First-principles data

formula & symmetry & case & method & smallest bond length r(H–Zr) at the defect centre (96-site cell, one-point Brillouin-zone sampling) [Å] \\
\hline
HfZrO$_{4}$ & Pc & vacancy on the oxygen sublattice adjacent to a hydrogen interstitial, polar o-phase, alternating Hf/Zr (001) layers, q = -3, 3-coordinate O site, defect point group C1 & RPBE at r²SCAN's lattice & 1.966 \\